Computed values

The point defect $\mathrm{P_{O}}$ (site 2 of 3) in orthorhombic Ba$_{2}$In$_{2}$O$_{5}$ (sublattice concentration 1/20) was studied in DFT-LDA, where its net spin moment of the cell equals 1 μB and its largest spin moment on one atom equals 0.600 μB.
Within DFT (PBEsol), the point defect $\mathrm{Au_{P}}$ in wurtzite-derived Mg$_{2}$PN$_{3}$ (sublattice concentration 1/6) is found to have a net spin moment of the cell of 1.986 μB and a largest spin moment on one atom of 0.449 μB.